Computed values

Ni3S (space group Cmcm) (+4.5% biaxial strain in the (001) plane) was studied in PBEsol, where its minimum optical phonon frequency ω_min at the Γ point (imaginary modes negative) equals -61.45 cm^-1.

tetragonal PTO (ε_biax = +1% in the (100) plane) was studied in r2SCAN, where its minimum optical phonon frequency ω_min at the Γ point (imaginary modes negative) equals 97.75 cm^-1, its lattice thermal conductivity at room temperature, averaged over x, y and z equals 5.339 W/m·K, its κL perpendicular to c at room temperature equals 6.213 W/m·K, its c-axis lattice thermal conductivity at room temperature equals 3.591 W/m·K and its average κL at room temperature (isotopically pure) equals 5.352 W/m·K. As measured, unstrained PbTiO3 (P4mm) has a thermal conductivity of 2 W/(m K) (single crystal).

Within PBEsol, strontium ruthenium aluminum oxide (Sr2RuAlO6) (space group Fm-3m, no. 225) (ε_biax = +1% in the (001) plane) (remark: not the ground state) is found to have a magnetic moment of 0.25 μ_B/atom.

intermetallic YAu2Mg2 (space group I4/mmm, no. 139) was studied in optB88-vdW, where its atomic volume equals 21.5 Å³ per atom.

Mg3ZnO4 (space group P3m1) (-2% uniaxial strain along [0001]) was studied in BLYP, where its atomic volume equals 12.5 Å³ per atom.

Al6TeO12 (space group R-3, no. 148) was studied in HSEsol, where its average electron effective mass equals 0.53 m_0.

ZrMo2B2 (space group I4/mmm) was studied in PBEsol, where its density equals 7.990 g/cm^3, its mean nearest-neighbor separation equals 2.195 angstrom, its unit cell dimension a equals 3.562 angstrom, its unit cell dimension c equals 9.985 angstrom and its average of the 8 shortest interatomic distances from the Mo site equals 2.464 angstrom.

intermetallic WMoRhPt (space group Pmmm, no. 47) was studied in vdW-DF-cx, where its D(E) averaged from about 0.2 eV below to about 0.2 eV above EF equals 0.705 states/eV per atom and its average vF equals 4.533 10⁵ m/s.